## PbCdSnTe₃ (lead cadmium tin telluride) (#8), +3% [100] uniaxial strain
GGA-PBEsol results
ΔE vs. the undeformed cell: 5.990 meV/atom
σ_uniaxial (tensile > 0): 1.743 GPa

## zinc-blende aluminium phosphide (#216), -1% biaxial strain parallel to (110)
GFN1-xTB (tight binding) results
ΔE vs. the undeformed cell: 1.925 meV/atom
half-trace of the in-plane stress tensor (compression negative): -1.455 GPa